Calculated properties

tetragonal Pb4SSe3 [#123], As incorporated on the Se sublattice (As_{Se}) (site 2 of 2), site fraction 1/12
functional: r2SCAN
substitution energy: 1.75 eV